First-principles data

intermetallic Y4RhIn12 (Im-3m)
functional: r²SCAN
5p-projected electron count per In site in the occupied bands: 2.0
indium 5p band centre (filled states only, Fermi level at zero): -3.12 eV

Ce2Ge3O9 (P-1)
functional: r2SCAN+U
5d-projected electron count per Ce site in the occupied bands: 1.1
occupied Ce 5d band centre relative to the VBM: -5.10 eV
4f-projected electron count per Ce site in the occupied bands: 1.2
occupied Ce 4f band centre relative to the VBM: -0.46 eV
4s-projected electron count per Ge site in the occupied bands: 0.6
occupied Ge 4s band centre relative to the VBM: -9.92 eV

CsGeH (P21/m)
functional: r2SCAN+rVV10
1s-projected electron count per H site in the occupied bands: 1.2
occupied H 1s band centre relative to the VBM: -5.46 eV

sodium amidoborane (Pbca)
functional: r2SCAN+rVV10
2p-projected electron count per B site in the occupied bands: 2.4
occupied B 2p band centre relative to the VBM: -2.91 eV
2p-projected electron count per N site in the occupied bands: 4.3
occupied N 2p band centre relative to the VBM: -3.58 eV
1s-projected electron count per H site in the occupied bands: 0.8
occupied H 1s band centre relative to the VBM: -3.99 eV

Hf3Zr4TiN8 (R-3m)
functional: r²SCAN
2p-projected electron count per N site in the occupied bands: 4.2
nitrogen 2p band centre (filled states only, Fermi level at zero): -5.52 eV

rubidium indium oxide Rb3InO3 (C2/m)
functional: r²SCAN
4p-projected electron count per Rb site in the occupied bands: 5.9
occupied Rb 4p band centre relative to the VBM: -10.04 eV
5s-projected electron count per In site in the occupied bands: 0.7
occupied In 5s band centre relative to the VBM: -4.21 eV
5p-projected electron count per In site in the occupied bands: 0.8
occupied In 5p band centre relative to the VBM: -1.70 eV

magnesium manganese palladium antimonide Mg2MnPd4Sb (R-3m)
functional: r²SCAN
5p-projected electron count per Sb site in the occupied bands: 3.8
antimony 5p band centre (filled states only, Fermi level at zero): -4.19 eV

CeKSiS4 (P21/m)
functional: r2SCAN+rVV10
3p-projected electron count per S site in the occupied bands: 4.7
occupied S 3p band centre relative to the VBM: -3.29 eV

intermetallic Mg5IrAg4 (P4/mmm)
functional: r²SCAN
5d-projected electron count per Ir site in the occupied bands: 8.7
iridium 5d band centre (filled states only, Fermi level at zero): -2.15 eV
4d-projected electron count per Ag site in the occupied bands: 9.9
silver 4d band centre (filled states only, Fermi level at zero): -5.37 eV

In2AgCuPd2Zr2 (P-4m2)
functional: r²SCAN
4d-projected electron count per Zr site in the occupied bands: 3.1
zirconium 4d band centre (filled states only, Fermi level at zero): -2.31 eV
4d-projected electron count per Pd site in the occupied bands: 9.2
palladium 4d band centre (filled states only, Fermi level at zero): -3.42 eV
3d-projected electron count per Cu site in the occupied bands: 9.7
copper 3d band centre (filled states only, Fermi level at zero): -3.21 eV

francium rhenium bromide FrReBr6 (C2/c)
functional: r2SCAN+rVV10
5d-projected electron count per Re site in the occupied bands: 5.1
rhenium 5d band centre (filled states only, Fermi level at zero): -3.33 eV
4p-projected electron count per Br site in the occupied bands: 5.3
bromine 4p band centre (filled states only, Fermi level at zero): -2.22 eV

C28H26N4O8 (P-1)
functional: r2SCAN+rVV10
2p-projected electron count per N site in the occupied bands: 3.6
occupied N 2p band centre relative to the VBM: -3.97 eV

copper(II) trifluoromethanesulfonate (P-1)
functional: r2SCAN+rVV10
3d-projected electron count per Cu site in the occupied bands: 9.2
occupied Cu 3d band centre relative to the VBM: -2.08 eV
2p-projected electron count per C site in the occupied bands: 1.4
occupied C 2p band centre relative to the VBM: -8.61 eV
3p-projected electron count per S site in the occupied bands: 1.4
occupied S 3p band centre relative to the VBM: -6.94 eV

Ca3Au4Ga4 (Immm)
functional: r²SCAN
5d-projected electron count per Au site in the occupied bands: 9.6
gold 5d band centre (filled states only, Fermi level at zero): -5.21 eV
4s-projected electron count per Ga site in the occupied bands: 1.4
gallium 4s band centre (filled states only, Fermi level at zero): -6.39 eV
4p-projected electron count per Ga site in the occupied bands: 2.6
gallium 4p band centre (filled states only, Fermi level at zero): -3.18 eV

potassium cerium scandium sulfide K2CeSc2S6 (C2/m)
functional: r2SCAN+rVV10
3p-projected electron count per K site in the occupied bands: 6.0
occupied K 3p band centre relative to the VBM: -12.73 eV
5d-projected electron count per Ce site in the occupied bands: 2.2
4f-projected electron count per Ce site in the occupied bands: 1.0
occupied Ce 4f band centre relative to the VBM: -0.62 eV
3d-projected electron count per Sc site in the occupied bands: 1.6

C12H12CuN2O6S (C2/c)
functional: r2SCAN+rVV10
2p-projected electron count per C site in the occupied bands: 2.7
occupied C 2p band centre relative to the VBM: -5.25 eV
2p-projected electron count per O site in the occupied bands: 5.0
occupied O 2p band centre relative to the VBM: -3.62 eV
3p-projected electron count per S site in the occupied bands: 1.2
occupied S 3p band centre relative to the VBM: -6.23 eV